We ran HSE06 on r2SCAN+rVV10 geometries on Y-substituted polar orthorhombic Hf0.5Zr0.5O2 with Y on 6.25% of cation sites and 1.56% of the O sites vacant to compensate it ((111) film biaxially strained by -3%, one Hf15Zr15Y2O63 SQS, P reversal in 32 f.u., lowest path found, path unconstrained) (remark: the saddle is unconfirmed) and found that its calculated band gap (at the transition state) is 5.50 eV. We ran HSE06 on r2SCAN+rVV10 geometries on wurtzite GaN alloyed with La at 16.7% of the cation sites (0 GPa, one Ga40La8N48 quasirandom supercell, lowest of the unconstrained ferroelectric switching paths found, 48 formula units) and found that its calculated band gap (at the transition state) is 2.43 eV.